When oxygen interstitial (O_i) in amorphous InGaZnO4 (at a site where it rests at charge 0 as a peroxide ion, with O bonded to Ga at 1.98 Å, Zn at 2.23 Å, In at 2.25 Å, and O bonded to Ga at 1.97 Å, Zn at 2.43 Å) is calculated with r2SCAN (remark: a learned potential made the glass; not checked against measurements, and a related check on crystals missed; a single hole may be bound too weakly; one site in one model), the effective electron–electron correlation energy U is 0.33 eV.